* amorphous Al2O3 with 7.2 OH per 100 Å² of surface, reaction O-[C5H15N2Si]* + MoO2Cl2 → O-MoO2Cl* + [C5H15N2Si]Cl at a full inhibitor layer of tris(dimethylamino)(methyl)silane (bound by SiMe(NMe2)3 + H* → SiC5H15N2* + C2H7N; 1.8 per nm²), less one molecule per cell,, in-plane cell area 1.11 nm², pressure of the gas 10 Pa: transition-state theory on optB88-vdW//r2SCAN+rVV10 (remark: not checked against measurements; an unconfirmed saddle; one patch of a glass that a learned potential made; the slab has a lower form; with estimated vibrations) log10 of the rate constant of the reaction from the adsorbed state in s⁻¹ (400 °C) 4.6
* amorphous HfO2 with 6.7 OH per 100 Å² of surface, reaction [C5H7O2]* + Hf(NEtMe)4 → NEtMe* + [C5H7O2]Hf(NEtMe)3* (Hf(NEtMe)4 = tetrakis(ethylmethylamido)hafnium) at a full inhibitor layer of acetylacetone (enol) (bound by Hacac + OH* → C5H7O2* + H2O; 3.3 per nm²), in-plane cell area 1.19 nm², pressure of the gas 10 Pa: transition-state theory on HSE06-D3(BJ)//r2SCAN+rVV10 (remark: not checked against measurements; a higher saddle may lie on the way; an unconfirmed saddle; crowded by its periodic images; one patch of a glass that a learned potential made; with estimated vibrations) log10 of the rate constant of the reaction from the adsorbed state in s⁻¹ (250 °C) -16.1
* amorphous Si3N4 with 4.3 NH2 and 4.3 NH per nm², reaction BuSH → SBu* + H* (by S-H scission, opening one of the surface's Si-N bonds; BuSH = butanethiol), 1.16 nm² cell, gas at 10 Pa: transition-state theory on ωB97M-V//r2SCAN+rVV10 (remark: r2SCAN+rVV10 missed its lab check on sticking probabilities; its edge-sharing tetrahedra may be unusually reactive; one patch of a glass that a learned potential made; the slab has a lower form; with estimated vibrations) log10 of the rate constant of the reaction from the adsorbed state in s⁻¹ (250 °C) 3.9
* amorphous Ta2O5 with 4.7 OH per 100 Å² of surface, reaction O-[C4H12NSi]* + MoCl5 → O-MoCl4* + [C4H12NSi]Cl at a full inhibitor layer of bis(dimethylamino)dimethylsilane (bound by SiMe2(NMe2)2 + H* → SiC4H12N* + C2H7N; 3.1 per nm²), less one molecule per cell,, in-plane cell area 1.27 nm², pressure of the gas 10 Pa: transition-state theory on HSE06-D3(BJ)//r2SCAN+rVV10 (remark: not checked against measurements; an unconfirmed saddle; one patch of a glass that a learned potential made; other bonds change too; the adsorbed precursor is ionized, so this holds only at about one per cell; the slab has a lower form; with estimated vibrations) log10 of the rate constant of the reaction from the adsorbed state in s⁻¹ (400 °C) 0.9
* amorphous SiO2 with 4.1 OH per 100 Å² of surface, reaction O-[C3H9Si]* + MoO2Cl2 → O-MoOCl2(O[C3H9Si])* at a full inhibitor layer of hexamethyldisilazane (bound by SiMe3(NHSiMe3) + H* → SiC3H9* + SiC3H11N; 2.8 per nm²), in-plane cell area 1.45 nm², pressure of the gas 10 Pa: transition-state theory on rev-vdW-DF2//r2SCAN+rVV10 (remark: not checked against measurements; one patch of a glass that a learned potential made; the slab has a lower form; with estimated vibrations) log10 of the rate constant of the reaction from the adsorbed state in s⁻¹ (400 °C) 0.7
* O-covered TiN(111) (1 ML O in the sites the next N layer would occupy), 1/3 of the O carrying H, reaction Ru(tmm)(CO)3 → Ru(tmm)(CO)2* + CO (Ru(tmm)(CO)3 = tricarbonyl(trimethylenemethane)ruthenium) at a full inhibitor layer of trimethoxy(propyl)silane (bound by Si(nPr)(OMe)3 + H* → SiC5H13O2* + CH4O; 1.8 per nm²), in-plane cell area 1.62 nm², pressure of the gas 10 Pa: transition-state theory on rev-vdW-DF2//r2SCAN+rVV10 (remark: not checked against measurements; from a constrained structure, not a true saddle; with estimated vibrations) log10 of the rate constant of the reaction from the adsorbed state in s⁻¹ (250 °C) -8.2
* bare Ru(0001), reaction [C6H17N2Si]* + Ru(EtCp)(NC4H4) → EtCp* + [C6H17N2Si]Ru(NC4H4)* (Ru(EtCp)(NC4H4) = (ethylcyclopentadienyl)(pyrrolyl)ruthenium) at a full inhibitor layer of bis(dimethylamino)dimethylsilane (bound by SiMe2(NMe2)2 → SiC6H17N2* + ½ H2; 1.9 per nm²), 1.57 nm² cell, gas at 10 Pa: transition-state theory on rev-vdW-DF2//r2SCAN+rVV10 (remark: not checked against measurements; from a constrained structure, not a true saddle; with estimated vibrations) log10 of the rate constant of the reaction from the adsorbed state in s⁻¹ (250 °C) -27.1
* clean W(110) surface, reaction MoOF4 → MoF4* + O*, in-plane cell area 1.13 nm², pressure of the gas 10 Pa: transition-state theory on rev-vdW-DF2//r2SCAN+rVV10 (remark: this method missed its lab check on sticking probabilities; a higher saddle may lie on the way; the adsorbed molecule has a nearly broken bond) log10 of the rate constant of the reaction from the adsorbed state in s⁻¹ (250 °C) 12.5
* amorphous TiO2 with 4.1 OH per nm², reaction O-H* + Ru(tmm)(CO)3 → O-Ru(CO)3(tmm·H)* (Ru(tmm)(CO)3 = tricarbonyl(trimethylenemethane)ruthenium) at a full inhibitor layer of butylphosphonic acid (bound by BuPO3H2 + OH* → PC4H10O3* + H2O; 3.4 per nm²), 1.46 nm² cell, gas at 10 Pa: transition-state theory on optB88-vdW//r2SCAN+rVV10 (remark: not checked against measurements; from a constrained structure, not a true saddle; one patch of a glass that a learned potential made; with estimated vibrations) log10 of the rate constant of the reaction from the adsorbed state in s⁻¹ (250 °C) -45.8
* native copper oxide modeled as Cu2O(100) with 5.6 bridging OH nm⁻², reaction [C6H6N]* + MoCl5 → Cl* + [C6H6N]MoCl4 at a full inhibitor layer of aniline (bound by aniline + OH* → C6H6N* + H2O; 4.2 per nm²), less one molecule per cell,, in-plane cell area 1.43 nm², pressure of the gas 10 Pa: transition-state theory on optB88-vdW//r2SCAN+rVV10 (remark: not checked against measurements; a structure isn't fully relaxed; from a constrained structure, not a true saddle; the adsorbed precursor is ionized, so this holds only at about one per cell; with estimated vibrations) log10 of the rate constant of the reaction from the adsorbed state in s⁻¹ (400 °C) 0.1
* clean Mo(110) surface, reaction Ru(EtCp)2 → Ru(EtCp)* + EtCp* (Ru(EtCp)2 = bis(ethylcyclopentadienyl)ruthenium) at a full inhibitor layer of butanal (bound by butanal → C4H7O* + ½ H2; 5.9 per nm²), in-plane cell area 1.54 nm², pressure of the gas 10 Pa: transition-state theory on rev-vdW-DF2//r2SCAN+rVV10 (remark: not checked against measurements; a structure isn't fully relaxed; from a constrained structure, not a true saddle; its electronic state is in doubt; with estimated vibrations) log10 of the rate constant of the reaction from the adsorbed state in s⁻¹ (250 °C) -69.5
* monoclinic ZrO2(-111), hydroxylated (4.5 bridging OH per nm²), reaction MoCl5 → MoCl4* + Cl* at a full inhibitor layer of acetic acid (bound by AcOH + OH* → C2H3O2* + H2O; 4.5 per nm²), less one molecule per cell,, in-plane cell area 1.33 nm², pressure of the gas 10 Pa: transition-state theory on optB88-vdW//r2SCAN+rVV10 (remark: not checked against measurements; a higher saddle may lie on the way; an unconfirmed saddle; with estimated vibrations) log10 of the rate constant of the reaction from the adsorbed state in s⁻¹ (400 °C) 7.3
* Si(100)-(2×1) with two H per dimer, one on each dimer atom, reaction Si-H* + HfCp(NMe2)3 → Si-NMe2* + HfH(C5H5)(NMe2)2 (HfCp(NMe2)3 = (cyclopentadienyl)tris(dimethylamido)hafnium), in-plane cell area 1.18 nm², pressure of the gas 10 Pa: transition-state theory on HSE06-D3(BJ)//r2SCAN+rVV10 (remark: r2SCAN+rVV10 missed its lab check on sticking probabilities; a lower path may exist; with estimated vibrations) log10 of the rate constant of the reaction from the adsorbed state in s⁻¹ (250 °C) 1.8
* clean Cu(111) surface, reaction SiH(NMe2)3 → SiH(NMe2)2* + NMe2* (SiH(NMe2)3 = tris(dimethylamino)silane), in-plane cell area 0.88 nm², pressure of the gas 10 Pa: transition-state theory on optB88-vdW//r2SCAN+rVV10 (remark: r2SCAN+rVV10 missed its lab check on sticking probabilities; with estimated vibrations) log10 of the rate constant of the reaction from the adsorbed state in s⁻¹ (250 °C) 2.7
* a-MoO3 surface (4.1 OH nm⁻²) representing the native oxide of molybdenum, reaction MoOF4 → MoOF3* + F*, in-plane cell area 1.46 nm², pressure of the gas 10 Pa: transition-state theory on rev-vdW-DF2//r2SCAN+rVV10 (remark: this method missed its lab check on sticking probabilities; from a constrained structure, not a true saddle; one patch of a glass that a learned potential made; with estimated vibrations) log10 of the rate constant of the reaction from the adsorbed state in s⁻¹ (250 °C) 2.2